- TlCsSe (space group P4/nmm, #129): PET-OMAD-S (machine-learned potential) lowest optical-branch frequency at the BZ center (negative for an imaginary mode) -28.77 1/cm
- InPd2Sr (space group R-3m, #166): HSE lowest optical-branch frequency at the BZ center (negative for an imaginary mode) 75.44 1/cm
- PbBrI (space group R-3m, #166), under 2 GPa: LDA lowest optical-branch frequency at the BZ center (negative for an imaginary mode) 26.17 1/cm
- Al2AgNaS4 (space group I-4, #82), +1% biaxial strain parallel to (001): r²SCAN lowest optical-branch frequency at the BZ center (negative for an imaginary mode) 60.35 1/cm